Calculated properties

hydroxylated monoclinic HfO2(-111), with 2.3 terminal OH and 2.3 bridging OH per nm², C atom (bonded to 3 H and Si; one of 3 alike) of intact adsorbed SiMe3(NMe2), coverage 0.76 per nm²; HSE06 ΔSCF on r2SCAN+rVV10 geometries (remark: not checked against measurements); binding-energy offset of the C 1s XPS peak from that of C bonded to 3 H and one Si in gas-phase N-(trimethylsilyl)dimethylamine -0.14 eV
pair of neutral P and Nb atoms in vacuum, lowest electronic state found, head-on collision, vs. center-of-mass energy; scalar-relativistic CCSD(T) (remark: not checked against measurements; less sure, as one determinant describes the pair poorly); minimum internuclear distance at a collision energy of 30 eV 1.283 Å
180° wall between polar domains on the (10-10) plane of wurtzite AlN, IDB* (zigzag) inversion domain wall, biaxial strain -1% normal to the polar axis; HSE06 on r2SCAN+rVV10 geometries (remark: not checked against measurements; small changes of the gap are unreliable); calculated bandgap energy (of a single domain, on the supercell's k-mesh) 5.85 eV; calculated bandgap energy (with the walls, on the supercell's k-mesh) 5.72 eV; E_VBM − E_VBM(single domain) 0.09 eV; conduction band edge relative to a single domain's -0.03 eV
pair of neutral Sc and Re atoms in vacuum, different orbitals for different spins, lowest state found; scalar-relativistic r2SCAN; ⟨S**2⟩ at r = 0.3 Å 2.02; ⟨S**2⟩ at r = 0.35 Å 0.00; ⟨S**2⟩ at r = 0.4 Å 0.00; ⟨S**2⟩ at r = 0.45 Å 0.00; ⟨S**2⟩ at r = 0.5 Å 0.00; ⟨S**2⟩ at r = 0.6 Å 0.00
native oxide of Co metal (wurtzite CoO(0001) model, 5.7 bridging OH groups per nm²), reaction O-H* + HfCl4 → O-HfCl3* + HCl at a full inhibitor layer of aniline (bound by aniline + OH* → C6H6N* + H2O; 3.6 per nm²), less one molecule per cell,, 10 Pa gas pressure, 1.40 nm² cell; transition-state theory on rev-vdW-DF2//r2SCAN+rVV10 (remark: not checked against measurements; from a constrained structure, not a true saddle; the true top may be higher; this method nearly closes the oxide's gap; with estimated vibrations); Arrhenius activation energy of the reaction from the adsorbed state at 250 °C 0.84 eV; decadic logarithm of the rate coefficient in s⁻¹ for reaction out of the adsorbed state at 250 °C 5.0; log10 of the reaction probability per surface collision at 250 °C 0.0
diamond cubic silicon (#227), Al-Cr pair (Al_Si–Cr_i), charge 0, spin 5/2, about C3v symmetry, nucleus: Si with 4 Si at 2.35 to 2.36 Å, 4.5 Å from the atom with the most spin, mean of 6 alike; PBEsol on HSE06 geometries; local spin population from Voronoi analysis 0.012 electrons
tantalum mononitride (TaN) (#187), WC-type, (0001)[2-1-10] shear, other stress components relaxed; r2SCAN meta-GGA (remark: past the first instability in r2SCAN); E_strain at shear strain γ = 17.5% 231.6 meV per atom; E_strain at shear strain γ = 21% 318.4 meV per atom; E_strain at shear strain γ = 24.5% 410.0 meV per atom; E_strain at shear strain γ = 28% 502.4 meV per atom; E_strain at shear strain γ = 31.5% 589.0 meV per atom
InGaZnO4 in the amorphous state, Ga atom (bonded to 4 O; 3.60 Å from the defect) at interstitial H (charge +1; as a hydroxyl; nearest metals Zn at 2.2 Å, In at 2.5 Å, In at 2.6 Å, Ga at 2.6 Å and In at 2.7 Å); r2SCAN meta-GGA (remark: not checked against measurements; a learned potential made the glass; without the cell's charged background, about 0.2 eV higher per unit of positive charge; with the core hole its sign may differ); Ga 1s binding energy shift in the initial-state approximation, relative to the Ga mean in the pristine film 0.02 eV; initial-state contribution to the Ga 1s binding energy shift, referenced to the same atom with no defect present 0.07 eV
cubic indium sesquioxide, Sn-vacancy pair (Sn_In–Va_In), charge -1, spin 1/2, on the In site with 6 O at a mean 2.18 Å and the In site with 6 O at a mean 2.19 Å, about C1 symmetry, nucleus: Sn with 6 O at 1.99 to 2.15 Å, part of the defect, 5.36 Å from the atom with the most spin; r2SCAN on HSE06 geometries (remark: this charge is never the stable one; the isotropic part lacks core polarization); isotropic ¹¹⁹Sn hyperfine coupling constant A_iso 2.01 MHz; anisotropic ¹¹⁹Sn hyperfine coupling constant b (A∥ = a + 2b) -0.22 MHz
(110) surface of body-centered cubic molybdenum with 8.0 fluorine atoms per square nanometer randomly deposited and then annealed, average of 2 samples, 112 Å² surface supercell; LAK + Boltzmann transport (remark: the same calculation in r2SCAN missed its lab check); diffuse scattering fraction 1 - p (0 for specular scattering) 0.559; (ρ_film − ρ_0)·t/2 for a thick film with two identical surfaces, averaged over current directions 6.08 μΩ cm nm; surface-scattering contribution to the resistivity–thickness product per surface, thick-film limit, current along [001] 7.08 μΩ cm nm; surface-scattering contribution to the resistivity–thickness product per surface, thick-film limit, current along [1-10] 5.08 μΩ cm nm
step with initial state cyclo[CCH(O)CHCHCH]* and final state CCHCHCHCHO* on Rh (211); rev-vdW-DF2 (remark: this method missed its lab check); E_a from the adsorbed reactant 0.81 eV
amorphous SiO2 with 4.1 OH/nm², band of the O-H stretch of OH bonded to Si (one mode per cell) at the reacting site after the step O-H* + O-Hf(NEtMe)3* → (O)2Hf(NEtMe)2* + HNEtMe (earlier: Hf(NEtMe)4 binds at O-H and loses NEtMe as HNEtMe), simulation cell of 1.5 nm²; rev-vdW-DF2 (remark: such values missed their lab check in r2SCAN+rVV10; one small patch, and a learned potential made the glass; the product may have lower forms); harmonic frequency 3624 cm⁻¹